* monoclinic K3MgCuBiO6 (space group #5): DFT-HSE06 formation energy -1.36 eV/atom
* monoclinic NbMoGe4 (space group #12): r2SCAN+SOC formation energy -0.17 eV/atom